crystal	space group	system	method	surface energy [J m-2]
CoNi	P-6m2	(11-20) surface, 7.3 Å film	MEAM (force field)	1.99